CoWP (Pnma) was studied in r2SCAN, where its plasma frequency equals 2.61 eV, its rms Fermi velocity equals 2.94 ×10⁵ m/s, its resistivity times mean free path equals 22.1 ×10⁻¹⁶ Ω m², its lowest plasma frequency equals 1.81 eV, its highest plasma frequency equals 3.11 eV and its resistivity times mean free path along best axis equals 14.8 ×10⁻¹⁶ Ω m².